{"formula": "wurtzite GaN", "sg": "P63mc", "case": "Al on Ga's site next to interstitial F, charge 0, spin 1/2, about Cs symmetry, nucleus: N with 4 Ga at 1.93 to 1.97 Å, 2.69 Å from the atom with the most spin", "xc": "HSE06", "remark": "this charge is never the stable one", "isotropic ¹⁴N hyperfine coupling a [MHz]": 16.0, "axial ¹⁴N hyperfine coupling b (A∥ = a + 2b) [MHz]": 4.31, "quadrupole coupling eQVzz/h of ¹⁴N [MHz]": 0.32, "field-gradient asymmetry η": 0.74, "net spin on the atom (in its Voronoi cell) [electrons]": 0.078, "net s spin on the atom (in its PAW sphere) [electrons]": 0.006}
{"formula": "XeF2 adsorbate on a hydroxylated monoclinic HfO2(001) surface with a bridging OH coverage of 7.6 per nm²", "case": "coverage 0.95 per nm², reacted: split into Xe (unbound) and 2 × F (on Hf), 2 Xe-F bonds opened", "xc": "HSE06-D3//r2SCAN+rVV10", "remark": "not checked against measurements; other products may be lower", "reactive adsorption energy from the gas (negative if exothermic) [eV]": -1.78}
{"formula": "cubic Mo3Si", "sg": "Pm-3n", "case": "Pt_Mo defect", "xc": "r²SCAN", "remark": "not checked against measurements", "solution energy (against bulk Pt and bulk Mo) [eV]": 1.29}
{"formula": "silicon (100) surface (2×1) whose dimers each carry one hydrogen atom and one NH2 group, with all the groups on the same side of the row", "case": "surface Si atom (bonded to N and 2 Si, and to O of the adsorbate; 1.6 Å below the adsorbate-free surface's top heavy atom) beside reacted N2O (split into N2 (with no bond to the surface) and O (on Si)), at a coverage of 0.85/nm²", "xc": "PBEsol ΔSCF on r2SCAN+rVV10 geometries", "remark": "other products may be lower", "core-level Si 2p3/2 binding energy (from the vacuum level of the adsorbate-free surface, calibrated to one measured line) [eV]": 104.66, "core-level Si 2p3/2 binding-energy shift (relative to the substrate's own line) [eV]": 1.27}
{"formula": "SiH2I2 + CH3CH(CH3)OH → SiH2IOCH(CH3)2 + HI (gas-phase protonolysis)", "xc": "transition-state theory with Eckart tunneling on ωB97M-V//ωB97X-D3(BJ)", "remark": "this method missed its lab check on rates", "log10 of the reaction probability per collision (100 °C, high-pressure limit)": -8.3, "log10 of the reaction probability per collision (200 °C, high-pressure limit)": -7.9, "log10 of the reaction probability per collision (300 °C, high-pressure limit)": -7.6, "log10 of the reaction probability per collision (400 °C, high-pressure limit)": -7.4}
{"formula": "antipolar Pbca Hf0.5Zr0.5O2 (001) slab in vacuum (6 cation layers)", "case": "indexed on a 10.0 × 5.2 × 5.1 Å cell, Hf and Zr in alternate planes, bare, 2 La for Hf and 1 O vacancy per 53 Å² cell, dopants in the outermost cation layer", "xc": "LDA on r2SCAN+rVV10 geometries", "remark": "not checked against measurements", "solution energy (taking up hexagonal La2O3 and giving off monoclinic HfO2) [eV per La]": -0.935, "change on doping in the vacuum-level step (face near the dopants minus far face) [eV]": -1.32}
{"formula": "trigonal Ta2C", "sg": "P-3m1", "case": "Zn_Ta defect, chemical-potential range limited by precipitation of the pure elements or by vacancies forming spontaneously, without other compounds as competing phases", "xc": "RPBE on r2SCAN geometries", "remark": "not checked against measurements", "solution energy (Ta-rich, Zn from bulk Zn) [eV]": 2.96, "solution energy (C-rich, Zn from bulk Zn) [eV]": 1.97}
{"formula": "monoclinic Al7BN8", "sg": "Cm", "case": "Cd_B defect, chemically ordered alloy, elemental reservoirs (Δμ_i = 0 for all species)", "xc": "rev-vdW-DF2 with HSE06 band edges", "remark": "not converged with the cell's size; not checked against measurements", "formation energy with Fermi level in mid gap [eV]": 1.71, "most stable charge with Fermi level in mid gap [e]": -1}
{"formula": "an extra W atom in amorphous Ga2O3", "case": "Fermi level at mid-gap", "xc": "PBEsol on r2SCAN geometries", "remark": "not checked against measurements; a learned potential made the glass; a higher charge may be more stable; charge or spin leaves the guest in some cells; an electronic state is unsure", "most stable charge state [e]": 5}
{"formula": "reaction Ni(CH2CHCH2)2* → Ni(CH2CHCH2)* + CH2CHCH2* on Ni-terminated δ-Ni2Si(100) (axes b < a < c) precovered with 4.8 I per nm²", "case": "slab area 1.05 × 10⁻¹⁴ cm² per cell", "xc": "rev-vdW-DF2", "remark": "the layer rearranges into a higher form than its reference, and a lower one may exist", "Ni-C distance in the transition state (breaking bond) [Å]": 2.49, "magnitude of the transition state's imaginary frequency (rigid slab) [cm-1]": 73, "net Bader charge on the adsorbate in the transition state [e]": -0.30, "zero-point correction to the forward barrier [eV]": -0.05}
{"formula": "the gas-phase dissociative ionization e⁻ + Hf(NiPr2)(OMe)3 → Hf(NiPr2)(OMe)2 + OCH3⁺ (rearranged) + 2 e⁻", "xc": "PBE0-D3(BJ)//ωB97X-D3(BJ)", "remark": "not checked against measurements", "thermochemical threshold energy at 0 K [eV]": 12.29}
{"formula": "diamond (C)", "case": "(Si_C–Va_C) defect complex, total magnetic moment 2 μB for q = 0 and 1 μB for q = -1", "xc": "DD-r2SCAN", "mass-weighted displacement ΔQ between the charge states (0/-1) [amu^½ Å]": 0.78, "largest displacement of an atom between the charge states (0/-1) [Å]": 0.13}